Task: estimate the transition-state theory on optB88-vdW//r2SCAN+rVV10 result for the reaction N-H* + Ru(EtCp)2 → N-Ru(EtCp)* + EtCpH (Ru(EtCp)2 = bis(ethylcyclopentadienyl)ruthenium) at a full inhibitor layer of butanoic acid (bound by nPrCOOH + NH2* → C4H7O2* + NH3; 4.3 per nm²), less one molecule per cell, on amorphous Si₃N₄ film surface with NH₂ and NH site densities of 4.3 and 4.3 nm⁻², respectively (A = 1.16 nm², P = 10 Pa) (remark: not checked against measurements; an unconfirmed saddle; its edge-sharing tetrahedra may be unusually reactive; one patch of a glass that a learned potential made; the separated products may be too high; the slab has a lower form; with estimated vibrations).
Answer: log10 of the net rate per site in s⁻¹, ignoring competing reactions (150 °C) -35.3, log10 of the net rate per site in s⁻¹, ignoring competing reactions (250 °C) -28.8 and log10 of the net rate per site in s⁻¹, ignoring competing reactions (350 °C) -24.4